bare Mo(110), Cl atom (bonded to Al, and to 2 Mo of the surface) of intact adsorbed AlMeCl2, coverage 0.89 per nm² by PBEsol ΔSCF on r2SCAN+rVV10 geometries (remark: not checked against measurements; at best metastable, as a reacted form is lower) => core-level Cl 2p3/2 binding-energy shift (relative to Cl bonded to Al in gaseous AlMeCl2, after adding the adsorbate-free surface's work function) -1.80 eV
bare Pnma-NiSi(010) (shortest cell edge along b), Cl atom (bonded to Ge, and to Ni of the surface; one of 2 alike) of intact adsorbed GeCl4, adsorption density 0.89 nm⁻² by r2SCAN ΔSCF on r2SCAN+rVV10 geometries (remark: not checked against measurements; the thin slab distorts; the surface is metastable, as it has a lower form; partly dissociated, with a bond stretched by over 18%; at best metastable, as a reacted form is lower) => core-level Cl 2p3/2 binding-energy shift (relative to Cl bonded to Ge in gaseous GeCl4, after adding the adsorbate-free surface's work function) -3.90 eV, initial-state part of the Cl 2p3/2 shift (relative to Cl bonded to Ge in gaseous GeCl4, after adding the adsorbate-free surface's work function) -1.08 eV, final-state (screening) part of the Cl 2p3/2 shift (relative to Cl bonded to Ge in gaseous GeCl4, after adding the adsorbate-free surface's work function) -2.82 eV
pristine platinum (111) substrate, Cl atom (in Cl3Si; bonded to Si; one of 2 alike) of reacted SiHCl3 (split into Cl3Si (on Pt) and H (on Pt)), adsorption density 0.94 nm⁻² by PBEsol ΔSCF on r2SCAN+rVV10 geometries (remark: not checked against measurements; other products may be lower) => core-level Cl 2p3/2 binding-energy shift (relative to Cl bonded to Si in gaseous SiHCl3, after adding the adsorbate-free surface's work function) -1.99 eV
pristine tantalum (110) substrate, Cl atom (bonded to 3 Ta of the surface; one of 2 alike) of reacted SiHCl3 (split into ClSi (on Ta), H (on Ta) and 2 × Cl (on Ta)), adsorption density 0.81 nm⁻² by PBEsol ΔSCF on r2SCAN+rVV10 geometries (remark: not checked against measurements; other products may be lower) => core-level Cl 2p3/2 binding-energy shift (relative to Cl bonded to Si in gaseous SiHCl3, after adding the adsorbate-free surface's work function) -2.02 eV
gaseous chlorodimethylaluminium (AlMe2Cl), Cl atom (bonded to Al), isolated molecular species by CCSD(T) with a fixed core hole on r2SCAN+rVV10 geometries (remark: its lab check passed, but lacked some of these elements) => core-level Cl 2p3/2 binding-energy shift (relative to Cl bonded to H in gaseous HCl) -1.95 eV
β-Si3N4(0001) termination carrying 6.0 NH2 + 6.0 NH per nm², Cl atom (in Cl4H3N2Si2; bonded to Si; one of 4 alike) of the adsorbed product of the step N-Si(SiCl3)Cl2* + N2H4 → N-Si(SiCl3)Cl(NHNH2)* + HCl (earlier: Si2Cl6 binds at N-H and loses Cl as HCl; SiCl3 = trichlorosilyl), adsorption density 0.67 nm⁻² by PBEsol ΔSCF on r2SCAN+rVV10 geometries (remark: not checked against measurements; the product may have lower forms) => core-level Cl 2p3/2 binding-energy shift (relative to Cl bonded to Si in gaseous Si2Cl6) -1.84 eV
pristine tungsten (110) substrate, Cl atom (bonded to 3 W of the surface; one of 3 alike) of reacted PCl3 (split into P (on W) and 3 × Cl (on W)), adsorption density 0.88 nm⁻² by RPBE ΔSCF on r2SCAN+rVV10 geometries (remark: not checked against measurements; other products may be lower) => core-level Cl 2p3/2 binding-energy shift (relative to Cl bonded to P in gaseous PCl3, after adding the adsorbate-free surface's work function) -2.01 eV
a-SiO2 (4.1 OH/nm²), Cl atom (in Cl2Ta; bonded to Ta; accepting an H bond from O) of the adsorbed product of the step O-H* + (O)2TaCl3* → (O)3TaCl2* + HCl (earlier: TaCl5 binds at O-H and loses Cl as HCl, then the grafted group loses Cl as HCl to another O-H), adsorption density 0.69 nm⁻² by PBEsol ΔSCF on r2SCAN+rVV10 geometries (remark: not checked against measurements; one small patch, and a learned potential made the glass; the surface is metastable, as it has a lower form; the product may have lower forms) => core-level Cl 2p3/2 binding-energy shift (relative to Cl bonded to Ta in gaseous TaCl5, a mean over 5 such atoms) -1.02 eV
bare InP (110) substrate, Cl atom (bonded to P and In of the surface) of reacted ClF3 (split into Cl (on In and P), 2 × F (on In) and F (on P)), adsorption density 0.68 nm⁻² by HSE06 ΔSCF on r2SCAN+rVV10 geometries (remark: not checked against measurements; other products may be lower) => core-level Cl 2p3/2 binding-energy shift (relative to Cl bonded to 3 F in gaseous ClF3) -8.26 eV
bare cubic TaN(100), distorted, Cl atom (bonded to W, and to Ta of the surface; Cl-W 2.43 Å, Cl-surface Ta 2.41 Å; one of 2 alike) of intact adsorbed WCl5, coverage 0.65 per nm² by RPBE ΔSCF on r2SCAN+rVV10 geometries (remark: not checked against measurements; the thin slab distorts; the surface is metastable, as it has a lower form; the slab is probably too thin, so it may be 0.4 eV off) => core-level Cl 2p3/2 binding-energy shift (relative to Cl bonded to H in gaseous HCl, after adding the adsorbate-free surface's work function) -4.70 eV
surface-hydroxylated m-ZrO2(-111) (4.5 OH_br/nm²), Cl atom (bonded to Si, and to Zr of the surface; accepting an H bond from O) of intact adsorbed SiH2Cl2, adsorption density 0.75 nm⁻² by HSE06 ΔSCF on r2SCAN+rVV10 geometries (remark: not checked against measurements; at best metastable, as a reacted form is lower; a bond of the surface opens) => core-level Cl 2p3/2 binding-energy shift (relative to Cl bonded to Si in gaseous SiH2Cl2) -3.35 eV
surface-fluorinated monoclinic HfO2(001) bearing 7.6 bridging fluorine atoms per square nanometer, Cl atom (bonded to Cl, and to Hf of the surface) of intact adsorbed Cl2, adsorption density 0.95 nm⁻² by r2SCAN ΔSCF on r2SCAN+rVV10 geometries (remark: not checked against measurements; one of several forms of this termination; the surface is metastable, as it has a lower form; less sure, as electrons probably drifted into a level that the hole pulls down) => core-level Cl 2p3/2 binding-energy shift (relative to Cl bonded to Cl in gaseous Cl2) -0.99 eV, final-state (screening) part of the Cl 2p3/2 shift (relative to Cl bonded to Cl in gaseous Cl2) -2.02 eV
bare TiSi2 (001) substrate (C54 phase), Cl atom (bonded to Ti of the surface) of reacted TaCl5 (split into Cl4Ta (on Si and Ti) and Cl (on Ti)), adsorption density 0.64 nm⁻² by RPBE ΔSCF on r2SCAN+rVV10 geometries (remark: not checked against measurements; the thin slab distorts; the surface is metastable, as it has a lower form; other products may be lower) => core-level Cl 2p3/2 binding-energy shift (relative to Cl bonded to Ta in gaseous TaCl5, a mean over 5 such atoms, after adding the adsorbate-free surface's work function) -4.11 eV
bare In0.5Ga0.5As (110) substrate, Cl atom (bonded to Ga of the surface) of reacted SiH2Cl2 (split into ClH2Si (on As) and Cl (on Ga)), adsorption density 0.69 nm⁻² by HSE06 ΔSCF on r2SCAN+rVV10 geometries (remark: not checked against measurements; the alloy is an ordered stand-in; other products may be lower) => core-level Cl 2p3/2 binding-energy shift (relative to Cl bonded to Si in gaseous SiH2Cl2) -3.69 eV
hydrogen-passivated Ge(100)-2×1 surface with a single H on every dimer atom, Cl atom (in ClFH; bonded to H and F) of reacted ClF3 (split into ClF (on H) and 2 × F (on Ge)), adsorption density 0.78 nm⁻² by PBEsol ΔSCF on r2SCAN+rVV10 geometries (remark: not checked against measurements; other products may be lower; less sure, as electrons probably drifted into a level that the hole pulls down) => core-level Cl 2p3/2 binding-energy shift (relative to Cl bonded to 3 F in gaseous ClF3) -8.81 eV
hydroxylated anatase TiO2(001) at a terminal OH coverage of 4.7 nm⁻², Cl atom (in Cl2HOTi; bonded to Ti; one of 2 alike) of the adsorbed product of the step O-TiCl3* + H2O → O-TiCl2(OH)* + HCl (earlier: TiCl4 binds at O-H and loses Cl as HCl), adsorption density 0.78 nm⁻² by r2SCAN ΔSCF on r2SCAN+rVV10 geometries (remark: not checked against measurements; the real surface's full reconstruction is left out; the product may have lower forms) => core-level Cl 2p3/2 binding-energy shift (relative to Cl bonded to Ti in gaseous TiCl4) -1.72 eV, initial-state part of the Cl 2p3/2 shift (relative to Cl bonded to Ti in gaseous TiCl4) -0.63 eV
(2×1)-reconstructed bare diamond(100) surface with unbuckled dimers, Cl atom (in CH2AlCl; bonded to Al) of reacted AlMe2Cl (split into CH2AlCl (on C), CH3 (on C) and H (on C)), adsorption density 0.99 nm⁻² by HSE06 ΔSCF on r2SCAN+rVV10 geometries (remark: not checked against measurements; other products may be lower) => core-level Cl 2p3/2 binding-energy shift (relative to Cl bonded to Al in gaseous AlMe2Cl) -0.08 eV